Compound & Symmetry & System & Functional & Remark & Result \\
\hline
bcc W bicrystal with B at its Σ3 (110) twist boundary & - & one solute atom per 0.85 nm² & r2SCAN & not checked against measurements & solute segregation energy at the fracture surface, lowest-energy site of both surfaces, relative to an interstitial site in bulk W (negative means attraction to the surface) -2.55 eV \\
Si(001)-2×1 with all other surface sites capped by H & - & band of the bend of GeH bonded to three Si (2 modes per cell) at the reacting site before the step I* + H* → HI(g) (at facing atoms of two dimer rows (Si-I and Ge-H)), 2.4 nm² cell & r²SCAN+rVV10 & not checked against measurements & out-of-plane IR intensity per cell 0.2 km/mol \\
sublimation 1/2 Rh2(C11H19N2)4(s) → RhC22H38N4(g) (C11H19N2 has SMILES CC(C)(C)c1cc(C(C)(C)C)[n-]n1) & - & molecular crystal, space group C2/c, 2 formula units per primitive cell & rev-vdW-DF2 & this method missed its lab check on differences between like compounds; probably too high, as the crystal has no thermal expansion or disorder & ΔS$_{sub}$(298 K, 1 bar) 322 J/(mol K) \\
cubic O$_3$Y$_2$ & - & copper-on-yttrium substitution, charge +1, spin 1/2, on the Y site with 6 O at a mean 2.28 Å, about C1 symmetry, nucleus: Y with 6 O at 2.20 to 2.29 Å, 2.27 Å from the atom with the most spin & HSE06 & hardly checked against measurements for such a metal; the isotropic part lacks core polarization & isotropic part of the ⁸⁹Y hyperfine tensor 8.13 MHz; anisotropic ⁸⁹Y hyperfine parameter b (A∥ = a + 2b) -0.17 MHz \\
amorphous La$_2$O$_3$ with one added Ge atom & - & mean over cells' lowest sites & r²SCAN+rVV10 on r²SCAN geometries & not checked against measurements; a learned potential made the glass & charge-state transition level (4+/2+) referenced to the VBM 1.59 eV \\
amorphous InGaZnO4 with 6.9 OH per nm² & - & band of the antisymmetric Si-H stretch of SiH2 bonded to two O (one mode per cell) at the reacting site after the step O-SiH2(NEt2)* + H2O → O-SiH2(OH)* + HNEt2 (earlier: SiH2(NEt2)2 binds at O-H and loses NEt2 as HNEt2), 1.2 nm² cell & r²SCAN+rVV10 & such values missed their lab check in r2SCAN+rVV10; one small patch, and a learned potential made the glass; the product may have lower forms & harm. freq. 2117 cm-1; band position with Morse anharmonic correction 2039 cm-1; harmonic frequency of the deuterated isotopologue (D replacing H) 1525 cm-1 \\
4H-CSi & P6$_3$mc, no. 186 & complex formed by a phosphorus-on-carbon substitution and a silicon-site vacancy, 4H polytype, charge -3, C3v symmetry, atom: the defect's P, with 3 Si as neighbours & RPBE at r²SCAN's lattice & - & highest single-atom vibrational wavenumber with all other atoms frozen 390 cm-1 \\
GaN(10-10) (one NH$_2$ per top Ga, one H per top N) after HF adsorption of 2.0 nm⁻² & - & 0.99 nm² cell & r²SCAN+rVV10 & - & mean net atomic charge (Bader) before modification, surface Ga that gains 1 added F neighbors 1.69 e; avg. Bader partial charge, surface Ga carrying 1 added F, after modification 1.78 e; mean Ga–N back-bond length before modification, for back bonds that stay intact, surface Ga bonded to 1 of the added F 1.954 Å; avg. Ga-N back bond length, modified surface, intact bonds, surface Ga with 1 added F 1.926 Å \\
Si0.5Ge0.5(100)-(2×1), with one H on each dimer atom & - & one impact of a neutral 25 eV Ar atom, incident along the normal, aimed at a point 0.1 Å from the highest Si atom, on a line that passes 0.50 Å from H 1.4 Å above the top and 0.10 Å from Si at the top, slab at 0 K, depths below the host's highest atom, negative above it & r²SCAN molecular dynamics & one trajectory, not a mean & E$_{kin}$,proj(t = 1.2 fs) 25.00 eV; E$_{kin}$,proj(t = 7.1 fs) 24.88 eV; E$_{kin}$,proj(t = 13.1 fs) 23.98 eV; E$_{kin}$,proj(t = 18.9 fs) 21.07 eV; E$_{kin}$,proj(t = 25.5 fs) 17.56 eV; E$_{kin}$,proj(t = 32.5 fs) 7.73 eV \\
gas-phase reaction CH2CHNCCH2 → CH2CN + CH2CH & - & - & RPBE//PBE0-D3(BJ) & not checked against measurements & enthalpy of reaction at 298 K 260.7 kJ mol⁻¹ \\
α-Al$_2$O$_3$ & R-3c, no. 167 & nickel-on-aluminum substitution, charge 0, spin 1/2, about C1 symmetry, nucleus: O with 3 Al at 1.83 to 1.93 Å and 1 Ni at 1.96 Å, 1.96 Å from the atom with the most spin & HSE06 & - & ¹⁷O HFC principal value A$_{ii}$ (lowest in magnitude) -34.4 MHz; intermediate-magnitude principal value of the ¹⁷O hyperfine tensor -34.6 MHz; ¹⁷O HFC principal value A$_{ii}$ (greatest in magnitude) -68.5 MHz; core contribution to the ¹⁷O Fermi contact term 8.08 MHz \\
tetragonal perovskite BaO$_3$Ti & - & germanium-on-titanium substitution & HSE06 & the perfect host is probably unstable at 0 K & spectral width of the emission at T = 300 K (e⁻ capture, initial q = +1) 0.74 eV \\
hydroxylated monoclinic HfO$_2$(-111) with 2.3 terminal and 2.3 bridging OH/nm² & - & reaction O-H* + InMe3 → O-InMe2* + CH4 (first ligand exchange), 1.31 nm² cell & rev-vdW-DF2//r²SCAN+rVV10 & r2SCAN+rVV10 missed its lab check on barriers & activation barrier relative to the adsorbed state 0.66 eV; transition state energy with respect to the isolated reactants -0.32 eV; E$_a$,rev (from adsorbed products) 1.44 eV; overall energy barrier including desorption (largest rise from any state to a later one) 0.66 eV \\
second transition state for Ge–Si bond cleavage by aqueous F⁻ in the SiGe cluster model Ge(SiH$_3$)(OH)F-SiH$_3$ & - & 3 further explicit waters, etchant at 1 mol/L, associative path; at this point: Ge-O forms and Ge-Si breaks & B3LYP-D4/C-PCM & - & Ge-Si bond distance (bond to the leaving group) 3.532 Å; abs(ν$_{imag}$) 64 cm-1; length of the partially formed Ge-O bond 2.683 Å; angle between the forming bond and the leaving-group bond 101 degrees \\
displacement of H$_2$O from [Ga(C$_6$H$_5$N$_3$)(H$_2$O)$_5$]³⁺ by C$_6$H$_5$N$_3$ to form [Ga(C$_6$H$_5$N$_3$)$_2$(H$_2$O)$_4$]³⁺ in aqueous solution & - & ligand, in any protonation state: benzotriazole & PBE0-D3(BJ)/SMD//B3LYP-D4 with no outer waters & the same calculation in ωB97M-V/SMD missed its lab check; the method's mean absolute error on like measurements is 10.0 log units & log stability constant (log₁₀ K) at 25 °C 1.8 \\
amorphous 10:1:1 indium-gallium-zinc oxide & - & O atom (neighbours Ga at 1.98 Å (which has 4 O), In at 2.10 Å (5 O), Zn at 2.11 Å (4 O); 2.47 Å from the defect) at an O vacancy holding one H (charge +1; as H on metal; the missing O was bonded to 1 In, 1 Ga and 1 Zn; nearest metals Ga at 1.8 Å, Zn at 2.0 Å, In at 2.2 Å, In at 3.3 Å and In at 3.7 Å) & LAK on r²SCAN geometries & such values missed their lab check; a learned potential made the glass; the structure isn't a minimum in HSE06 & NQCC C_Q for ¹⁷O -3.83 MHz; asymmetry parameter of the nuclear quadrupole interaction 0.68 \\